## amorphous gallium zinc oxide with an atomic Ga:Zn ratio of 2:1, O atom (of a hydroxyl; neighbours Ga at 1.87 Å (which has 5 O), Ga at 1.98 Å (5 O); H at 0.980 Å; 0.98 Å from the defect) at interstitial H (charge +1; as a hydroxyl; nearest metals Ga at 2.4 Å, Zn at 2.5 Å, Ga at 2.6 Å, Ga at 3.0 Å and Ga at 3.1 Å)
LAK on r²SCAN geometries results
remark: such values missed their lab check; a learned potential made the glass
¹⁷O quadrupole coupling C_Q (eQV_zz/h): 7.04 MHz
quadrupole asymmetry parameter η: 0.61

## amorphous indium zinc oxide with an atomic In:Zn ratio of 1:5, O atom (bonded to 1 In and 3 Zn; 3.50 Å from the defect) at interstitial H (charge +1; as a hydroxyl; nearest metals Zn at 2.2 Å, Zn at 2.4 Å, Zn at 2.6 Å, Zn at 2.7 Å and In at 2.8 Å)
HSE06 on r²SCAN geometries results
remark: such values missed their lab check; a learned potential made the glass
¹⁷O quadrupole coupling C_Q (eQV_zz/h): 1.44 MHz

## amorphous Ga-Zn oxide (Ga:Zn = 5:1), O atom (bonded to 2 Ga and 1 Zn; 2.53 Å from the defect) at interstitial H (charge -1; as H on metal; nearest metals Zn at 1.7 Å, Ga at 1.7 Å, Ga at 2.6 Å, Ga at 2.6 Å and Ga at 3.3 Å)
LAK on r²SCAN geometries results
remark: such values missed their lab check; a learned potential made the glass; usually not the lowest form at this charge
¹⁷O quadrupole coupling C_Q (eQV_zz/h): 4.70 MHz

## amorphous In-Ga-Zn-O (In:Ga:Zn = 2:1:3), O atom (bonded to 1 In, 1 Ga and 2 Zn; 2.64 Å from the defect) at an O vacancy holding one H (charge -1; as H on metal; the missing O was bonded to 2 In and 1 Ga; nearest metals In at 1.9 Å, Ga at 1.9 Å, In at 2.4 Å, Zn at 2.6 Å and Zn at 3.3 Å)
LAK on r²SCAN geometries results
remark: such values missed their lab check; a learned potential made the glass; it may ionize in a larger cell; metals trap two of the electrons, and in HSE06 such forms are almost never as stable as charge +1; the sign means little, as η is near 1
¹⁷O quadrupole coupling C_Q (eQV_zz/h): 3.55 MHz

## Ga2O3 (amorphous), O atom (bonded to 3 Ga; 3.93 Å from the defect) at an O vacancy (charge 0; the missing O was bonded to 2 Ga; nearest metals Ga at 1.4 Å, Ga at 1.6 Å, Ga at 2.7 Å, Ga at 3.6 Å and Ga at 3.6 Å)
r²SCAN results
remark: such values missed their lab check; a learned potential made the glass
¹⁷O quadrupole coupling C_Q (eQV_zz/h): 5.19 MHz
quadrupole asymmetry parameter η: 0.11

## amorphous In-Ga-Zn-O (In:Ga:Zn = 1:4:1), O atom (bonded to 1 In, 2 Ga and 1 Zn at 1.85 to 2.21 Å), pristine, quenched model 5
LAK on r²SCAN geometries results
remark: such values missed their lab check; a learned potential made the glass
¹⁷O quadrupole coupling C_Q (eQV_zz/h): 2.58 MHz

## amorphous indium gallium oxide with an atomic In:Ga ratio of 3:1, O atom (bonded to 3 In; 2.14 Å from the defect) at interstitial H (charge +1; as a hydroxyl; nearest metals In at 2.5 Å, In at 2.7 Å, In at 2.9 Å, In at 3.0 Å and In at 3.1 Å)
HSE06 on r²SCAN geometries results
remark: such values missed their lab check; a learned potential made the glass
¹⁷O quadrupole coupling C_Q (eQV_zz/h): 4.22 MHz

## amorphous indium gallium oxide with an atomic In:Ga ratio of 1:5, O atom (bonded to 3 Ga at 1.79 to 1.98 Å), pristine, quenched model 5
r²SCAN with semicore states results
remark: such values missed their lab check; a learned potential made the glass; the sign means little, as η is near 1
¹⁷O quadrupole coupling C_Q (eQV_zz/h): 4.12 MHz

## amorphous indium gallium oxide with an atomic In:Ga ratio of 1:2, O atom (bonded to 3 Ga; 2.96 Å from the defect) at an O vacancy holding two H (charge +2; as one H on metal and a hydroxyl; the missing O was bonded to 3 Ga; nearest metals Ga at 1.8 Å, Ga at 2.3 Å, Ga at 2.7 Å, Ga at 3.0 Å and Ga at 3.0 Å)
HSE06 on r²SCAN geometries results
remark: such values missed their lab check; a learned potential made the glass
¹⁷O quadrupole coupling C_Q (eQV_zz/h): 6.67 MHz

## InGaZnO4 (amorphous), O atom (neighbours Ga at 1.84 Å (which has 4 O), Zn at 1.93 Å (4 O), Zn at 2.04 Å (4 O); 2.97 Å from the defect) at an O vacancy holding one H (charge -1; as H on metal; the missing O was bonded to 1 Ga and 3 Zn; nearest metals Zn at 1.6 Å, Zn at 1.8 Å, Ga at 1.9 Å, Zn at 2.0 Å and In at 3.4 Å)
r²SCAN results
remark: such values missed their lab check; a learned potential made the glass; metals trap two of the electrons, and in HSE06 such forms are almost never as stable as charge +1; the sign means little, as η is near 1
¹⁷O quadrupole coupling C_Q (eQV_zz/h): -3.73 MHz
quadrupole asymmetry parameter η: 0.94

## amorphous indium zinc oxide with an atomic In:Zn ratio of 5:1, O atom (neighbours In at 2.10 Å (which has 5 O), In at 2.14 Å (5 O), In at 2.19 Å (5 O); 3.18 Å from the defect) at an O vacancy (charge +2; the missing O was bonded to 3 In; nearest metals In at 2.3 Å, In at 2.5 Å, In at 3.2 Å, In at 3.6 Å and In at 3.7 Å)
LAK on r²SCAN geometries results
remark: such values missed their lab check; a learned potential made the glass; includes a lasting rearrangement of the glass; the sign means little, as η is near 1
¹⁷O quadrupole coupling C_Q (eQV_zz/h): -3.94 MHz
quadrupole asymmetry parameter η: 0.94

## amorphous In-Ga-Zn-O (In:Ga:Zn = 1:1:2), O atom (bonded to 3 In and 1 Zn at 1.91 to 2.30 Å), pristine, quenched model 7
r²SCAN with semicore states results
remark: such values missed their lab check; a learned potential made the glass
¹⁷O quadrupole coupling C_Q (eQV_zz/h): -2.45 MHz

## amorphous gallium zinc oxide with an atomic Ga:Zn ratio of 1:5, O atom (bonded to 4 Zn at 1.93 to 1.97 Å), pristine, quenched model 7
LAK on r²SCAN geometries results
remark: such values missed their lab check; a learned potential made the glass
¹⁷O quadrupole coupling C_Q (eQV_zz/h): 1.04 MHz

## amorphous In-Ga-Zn-O (In:Ga:Zn = 2:3:1), O atom (bonded to 2 Ga and 1 Zn at 1.82 to 1.99 Å), pristine, quenched model 5
LAK on r²SCAN geometries results
remark: such values missed their lab check; a learned potential made the glass
¹⁷O quadrupole coupling C_Q (eQV_zz/h): 5.16 MHz

## amorphous indium zinc oxide with an atomic In:Zn ratio of 1:1, O atom (bonded to 1 In and 2 Zn; 2.89 Å from the defect) at an O vacancy (charge +2; the missing O was bonded to 4 In; nearest metals In at 2.6 Å, In at 2.7 Å, In at 2.7 Å, In at 2.8 Å and Zn at 3.4 Å)
r²SCAN results
remark: such values missed their lab check; a learned potential made the glass; includes a lasting rearrangement of the glass
¹⁷O quadrupole coupling C_Q (eQV_zz/h): 4.75 MHz
quadrupole asymmetry parameter η: 0.27

## amorphous In-Ga-Zn oxide (In:Ga:Zn = 3:1:1), O atom (bonded to 3 In and 1 Ga; to 2 In and 1 Ga without the defect; 2.64 Å from the defect) at interstitial H (charge -1; as H on metal; nearest metals In at 1.9 Å, In at 2.0 Å, Zn at 2.7 Å, Ga at 2.9 Å and In at 3.4 Å)
r²SCAN results
remark: such values missed their lab check; a learned potential made the glass; usually not the lowest form at this charge
¹⁷O quadrupole coupling C_Q (eQV_zz/h): -3.30 MHz
quadrupole asymmetry parameter η: 0.44

## amorphous In-Ga-Zn oxide (In:Ga:Zn = 3:2:1), O atom (neighbours Ga at 1.80 Å (which has 4 O), In at 2.15 Å (6 O), In at 2.22 Å (6 O); 2.6 Å from the defect) at an O vacancy (charge 0; the missing O was bonded to 1 In, 2 Ga and 1 Zn; nearest metals Ga at 1.8 Å, In at 1.8 Å, Zn at 2.5 Å, Ga at 2.5 Å and Ga at 3.5 Å)
r²SCAN results
remark: such values missed their lab check; a learned potential made the glass
¹⁷O quadrupole coupling C_Q (eQV_zz/h): 5.44 MHz
quadrupole asymmetry parameter η: 0.84

## amorphous In-Ga-Zn oxide (In:Ga:Zn = 1:2:1), O atom (bonded to 1 In, 1 Ga and 1 Zn; to 3 Ga without the defect; 2.73 Å from the defect) at interstitial H (charge -1; as H on metal; nearest metals Ga at 1.5 Å, Ga at 2.6 Å, Ga at 2.8 Å, Ga at 3.4 Å and Zn at 3.4 Å)
r²SCAN results
remark: such values missed their lab check; a learned potential made the glass; usually not the lowest form at this charge; includes a lasting rearrangement of the glass
¹⁷O quadrupole coupling C_Q (eQV_zz/h): -3.35 MHz
quadrupole asymmetry parameter η: 0.68

## amorphous indium zinc oxide with an atomic In:Zn ratio of 1:2, O atom (bonded to 1 In and 3 Zn at 1.95 to 2.18 Å), pristine, quenched model 5
r²SCAN with semicore states results
remark: such values missed their lab check; a learned potential made the glass
¹⁷O quadrupole coupling C_Q (eQV_zz/h): 2.01 MHz

## In2O3 (amorphous), O atom (bonded to 4 In; 3.51 Å from the defect) at an O vacancy holding two H (charge +2; as one H on metal and a hydroxyl; the missing O was bonded to 3 In; nearest metals In at 2.2 Å, In at 2.3 Å, In at 2.4 Å, In at 3.2 Å and In at 3.2 Å)
LAK on r²SCAN geometries results
remark: such values missed their lab check; a learned potential made the glass
¹⁷O quadrupole coupling C_Q (eQV_zz/h): -2.51 MHz

## amorphous In-Ga-Zn-O (In:Ga:Zn = 2:1:2), O atom (bonded to 3 In and 1 Zn; 3.98 Å from the defect) at interstitial H (charge -1; as a hydroxyl; nearest metals Zn at 2.6 Å, In at 2.6 Å, In at 2.9 Å, In at 2.9 Å and In at 3.0 Å)
HSE06 on r²SCAN geometries results
remark: such values missed their lab check; a learned potential made the glass; it may ionize in a larger cell; metals trap two of the electrons, and in HSE06 such forms are almost never as stable as charge +1
¹⁷O quadrupole coupling C_Q (eQV_zz/h): 3.63 MHz

## amorphous In-Ga-Zn-O (In:Ga:Zn = 5:1:6), O atom (bonded to 2 In and 1 Zn at 1.82 to 2.10 Å), pristine, quenched model 5
LAK on r²SCAN geometries results
remark: such values missed their lab check; a learned potential made the glass
¹⁷O quadrupole coupling C_Q (eQV_zz/h): 3.68 MHz

## amorphous indium zinc oxide with an atomic In:Zn ratio of 1:3, O atom (bonded to 3 In and 1 Zn; to 2 In and 2 Zn without the defect; 3.17 Å from the defect) at an O vacancy (charge +2; the missing O was bonded to 3 In and 1 Zn; nearest metals In at 2.0 Å, Zn at 2.3 Å, In at 2.4 Å, In at 2.7 Å and In at 3.5 Å)
LAK on r²SCAN geometries results
remark: such values missed their lab check; a learned potential made the glass; includes a lasting rearrangement of the glass; the sign means little, as η is near 1
¹⁷O quadrupole coupling C_Q (eQV_zz/h): -2.85 MHz

## amorphous In-Ga oxide (In:Ga = 1:1), O atom (bonded to 2 In and 2 Ga; to 1 In and 2 Ga without the defect; 3.49 Å from the defect) at an O vacancy (charge 0; the missing O was bonded to 1 In and 2 Ga; nearest metals In at 1.3 Å, Ga at 1.6 Å, In at 3.5 Å, Ga at 3.5 Å and Ga at 3.5 Å)
r²SCAN results
remark: such values missed their lab check; a learned potential made the glass; includes a lasting rearrangement of the glass; the sign means little, as η is near 1
¹⁷O quadrupole coupling C_Q (eQV_zz/h): -2.76 MHz
quadrupole asymmetry parameter η: 0.97

## amorphous indium gallium oxide with an atomic In:Ga ratio of 2:1, O atom (bonded to 3 In and 1 Ga at 1.89 to 2.49 Å), pristine, quenched model 7
r²SCAN with semicore states results
remark: such values missed their lab check; a learned potential made the glass
¹⁷O quadrupole coupling C_Q (eQV_zz/h): -4.18 MHz

## amorphous indium zinc oxide with an atomic In:Zn ratio of 2:1, O atom (bonded to 2 In and 2 Zn; 2.67 Å from the defect) at an O vacancy holding one H (charge +1; as H on metal; the missing O was bonded to 4 In; nearest metals In at 1.9 Å, In at 2.1 Å, In at 2.4 Å, In at 2.6 Å and In at 3.3 Å)
LAK on r²SCAN geometries results
remark: such values missed their lab check; a learned potential made the glass; the sign means little, as η is near 1
¹⁷O quadrupole coupling C_Q (eQV_zz/h): 3.01 MHz

## amorphous In-Ga-Zn oxide (In:Ga:Zn = 4:1:1), O atom (bonded to 4 In; 3.83 Å from the defect) at interstitial H (charge -1; as H on metal; nearest metals In at 1.8 Å, Zn at 2.0 Å, In at 2.6 Å, Ga at 3.0 Å and Ga at 3.2 Å)
LAK on r²SCAN geometries results
remark: such values missed their lab check; a learned potential made the glass; usually not the lowest form at this charge
¹⁷O quadrupole coupling C_Q (eQV_zz/h): -1.81 MHz

## amorphous Ga-Zn oxide (Ga:Zn = 1:1), O atom (bonded to 4 Zn at 1.90 to 1.99 Å), defect-free, quenched sample 6
r²SCAN with semicore states results
remark: such values missed their lab check; a learned potential made the glass
¹⁷O quadrupole coupling C_Q (eQV_zz/h): -2.33 MHz

## amorphous In-Ga-Zn-O (In:Ga:Zn = 2:1:1), O atom (bonded to 1 In and 2 Ga; 2.72 Å from the defect) at interstitial H (charge -1; as H on metal; nearest metals Ga at 1.6 Å, In at 2.6 Å, Ga at 2.7 Å, Zn at 2.7 Å and Ga at 2.8 Å)
HSE06 on r²SCAN geometries results
remark: such values missed their lab check; a learned potential made the glass; usually not the lowest form at this charge
¹⁷O quadrupole coupling C_Q (eQV_zz/h): -5.00 MHz

## amorphous In-Ga-Zn oxide (In:Ga:Zn = 10:1:1), O atom (bonded to 3 In; 3.18 Å from the defect) at an O vacancy with one H 3.6 Å away (charge -1; as H on metal; the missing O was bonded to 3 In and 1 Zn; the metals nearest to the vacant site are In at 1.7 Å, In at 2.0 Å, In at 2.3 Å, In at 3.5 Å and In at 3.9 Å)
r²SCAN results
remark: such values missed their lab check; a learned potential made the glass; it may ionize in a larger cell; metals trap two of the electrons, and in HSE06 such forms are almost never as stable as charge +1
¹⁷O quadrupole coupling C_Q (eQV_zz/h): 5.16 MHz
quadrupole asymmetry parameter η: 0.84

## amorphous In-Ga-Zn-O (In:Ga:Zn = 1:1:4), O atom (bonded to 1 In, 1 Ga and 1 Zn at 1.85 to 2.11 Å), pristine, quenched model 5
LAK on r²SCAN geometries results
remark: such values missed their lab check; a learned potential made the glass
¹⁷O quadrupole coupling C_Q (eQV_zz/h): 4.49 MHz

## amorphous In-Ga-Zn oxide (In:Ga:Zn = 5:1:3), O atom (bonded to 3 In at 2.06 to 2.13 Å), defect-free, quenched sample 6
r²SCAN with semicore states results
remark: such values missed their lab check; a learned potential made the glass
¹⁷O quadrupole coupling C_Q (eQV_zz/h): 4.91 MHz